First-principles data

| Crystal | Space group | Functional | BaZrAl<sub>4</sub>Ge<sub>4</sub>–BaZrAl<sub>4</sub>Si<sub>4</sub> mixing energy (P2/m endmembers as reference) [meV atom⁻¹] |
|---|---|---|---|
| monoclinic BaZrAl<sub>4</sub>Si<sub>2</sub>Ge<sub>2</sub> | P2/m | vdW-DF-C09 | 8.385 |